## amorphous HfSiO4, reaction Hf-O + CH3OH → Hf-OCH3 + H-O of one molecule with one Hf-O bond, at one 1.87 Å bond picked for a low product, with the attacked Hf bonded to 6 O, and the leaving O to 2 Hf at an angle of 149° to the bond, with the molecule beside it, before it reacts
r2SCAN+rVV10 results
remark: a learned potential made the glass; other bonds change too
Hf(attacked)–O(leaving) distance: 1.92 Å
d(Hf–O) between the attacked atom and the O from the molecule: 2.20 Å
d(O_molecule–H_transferred): 1.00 Å
separation between the departing oxygen and the hydrogen being transferred: 2.38 Å

## La2Hf2O7 glass, reaction Hf-O + H2 → Hf-H + H-O of one molecule with one Hf-O bond, at one 2.15 Å bond picked for a low transition state and for a low product, with the attacked Hf bonded to 6 O, and the leaving O to 2 Hf and 2 La at angles of 90°, 123° and 126° to the bond, with the molecule beside it, before it reacts
r2SCAN+rVV10 results
remark: a learned potential made the glass; other bonds change too
Hf(attacked)–O(leaving) distance: 3.87 Å
Hf–H distance (attacked atom to the molecule's attacking atom): 2.42 Å
H(attacking)–H(transferred) distance: 0.77 Å
separation between the departing oxygen and the hydrogen being transferred: 2.20 Å